Calculated properties

* calcium-ferrite-type CaGa2O4 (No. 62): HSEsol magnetic moment per atom 0.0 μB/atom
* zinc-blende InAs (F-43m): HSEsol magnetic moment per atom 0.0 μB/atom
* tetragonal Ir2Nb (No. 141): r2SCAN magnetic moment per atom 0.0 μB/atom
* trigonal Au3Mg2Sc (No. 164): r2SCAN magnetic moment per atom 0.0 μB/atom
* ScCrOS2 (Pnma): r2SCAN magnetic moment per atom 0.0 μB/atom
* rhombohedral MgNd5 (No. 155): r²SCAN+rVV10 (remark: 4f moments left out) magnetic moment per atom 0.0 μB/atom
* tetragonal La2Mn2O3Se2 (No. 139): r2SCAN magnetic moment per atom 0.0 μB/atom
* rhombohedral Ag3SnTe3 (No. 148): r²SCAN+rVV10 magnetic moment per atom 0.0 μB/atom
* TeSe5 (C2): r²SCAN+rVV10 magnetic moment per atom 0.0 μB/atom
* tetragonal ordered Mg0.25Cd0.5Zn0.25Te (No. 121): r2SCAN magnetic moment per atom 0.0 μB/atom
* SrSn3Se4 (Pm): optB86b-vdW magnetic moment per atom 0.0 μB/atom
* half-Heusler GaLiSi: r2SCAN magnetic moment per atom 0.0 μB/atom
* C5A3 (Al6Ca5O14): r2SCAN magnetic moment per atom 0.0 μB/atom
* monoclinic ordered MgSiSb0.5P1.5 (No. 5): r2SCAN magnetic moment per atom 0.0 μB/atom
* rhombohedral BiSb (No. 160): rev-vdW-DF2 magnetic moment per atom 0.0 μB/atom
* tetragonal AgCa2F8La (No. 139): r²SCAN+rVV10 magnetic moment per atom 0.0 μB/atom